With harmonic transition-state theory on RPBE//rev-vdW-DF2, we obtain for the reaction cyclo[C(CHCH2)CHCHCHCH]* → cyclo[C(CCH2)CHCHCHCH]* + H* on Ni-terminated δ-Ni2Si(100) (axes b < a < c) a log₁₀ of the forward rate constant kf (s⁻¹) at 200 °C of 0.6, a log₁₀ of the forward rate constant kf (s⁻¹) at 300 °C of 2.7, a log₁₀ of the forward rate constant kf (s⁻¹) at 400 °C of 4.3 and a log₁₀(k_−1/s⁻¹), reverse step, per site with θ = 1 for each reacting adsorbate, T = 300 °C of 10.3. With harmonic transition-state theory on r2SCAN+rVV10//rev-vdW-DF2, we obtain for the reaction CH3C(CH)C(CH2)CH2* + O* → CH3C(C)C(CH2)CH2* + OH* on Ru(10-15) (remark: the same calculation in rev-vdW-DF2 missed its lab check on barriers) a log10 of the forward rate constant in s⁻¹ at 200 °C, per site at unit coverages of 2.8, a log10 of the forward rate constant in s⁻¹ at 300 °C, per site at unit coverages of 4.6, a log10 of the forward rate constant in s⁻¹ at 400 °C, per site at unit coverages of 5.9 and a log₁₀(k_−1/s⁻¹), reverse step, per site with θ = 1 for each reacting adsorbate, T = 300 °C of 1.2. Calculations on the reaction CH2CCH* + O* → CH2CC* + OH* on the Mo(111) surface with harmonic transition-state theory on RPBE//rev-vdW-DF2 yield a log10 of the forward rate constant in s⁻¹ at 200 °C, per site at unit coverages of 1.0, a log10 of the forward rate constant in s⁻¹ at 300 °C, per site at unit coverages of 3.1, a log10 of the forward rate constant in s⁻¹ at 400 °C, per site at unit coverages of 4.6 and a log₁₀(k_−1/s⁻¹), reverse step, per site with θ = 1 for each reacting adsorbate, T = 300 °C of 3.0. Calculations on the reaction CoH(PF2)(PF3)2* → Co(PF2)(PF3)2* + H* on Al/Co-terminated CoAl(110) with harmonic transition-state theory on optB88-vdW//rev-vdW-DF2 (remark: the same calculation in rev-vdW-DF2 missed its lab check on barriers; the program warned about an electronic state) yield a log₁₀ of the forward rate constant kf (s⁻¹) at 200 °C of 12.3, a log₁₀ of the forward rate constant kf (s⁻¹) at 300 °C of 12.5, a log₁₀ of the forward rate constant kf (s⁻¹) at 400 °C of 12.6 and a log₁₀(k_−1/s⁻¹), reverse step, per site with θ = 1 for each reacting adsorbate, T = 300 °C of 10.2.